| formula | space group | system | functional | remark | result |
|---|---|---|---|---|---|
| Pt2GeSi | Pmn21 | (100) surface, 5.5 Å film | PBE | - | WF 4.75 eV |
| (11-20) wurtzite gallium monoarsenide surface | No. 186 | 8.1 Å film | PBE | - | average nearest-neighbor distance 2.466 Å; vertical distance between the film's topmost and bottommost nuclei 6.540 Å; closest atom–atom distance 2.447 Å |
| Zn4CdMgO6 | No. 146 | neutral Zn vacancy (site 1 of 2), 24-atom cell | PBEsol+D3 | doubtful: the moment doesn't fit the electron count, so bands are partly filled on this k-mesh | total magnetization of the cell 1.789 μ_B; maximum spin magnetic moment on a single atom 0.386 μ_B |
| MnPbCl2I2 | No. 10 | freestanding sheet, 2 layers | MACE-MPA-0+D3(BJ) (machine-learned potential) | - | cleavage energy 0.23 J m⁻² |